Within RPBE//r2SCAN+rVV10, the reaction O-SiH2(NHtBu)* + O3 → O-SiH(NHtBu)(OOOH)* (oxidant's insertion; following O-H* + SiH2(NHtBu)2 → O-SiH2(NHtBu)* + tBuNH2; the grafted Si is bonded to one O of the surface) on hydroxylated α-cristobalite SiO₂(101) with 4.9 single silanols per nm² (periodic surface cell, 1.63 nm²) (remark: not checked against measurements; one determinant describes ozone poorly) is found to have an activation barrier (from the adsorbed state) of 0.00 eV, a transition-state energy (relative to the separated reactants) of 0.13 eV, a reverse barrier of 3.00 eV and an overall barrier (largest rise from any state to a later one) of 0.13 eV.